BaCu₂F₆ in P2₁/m; DFT-r2SCAN; elastic tensor component C46 9.3 GPa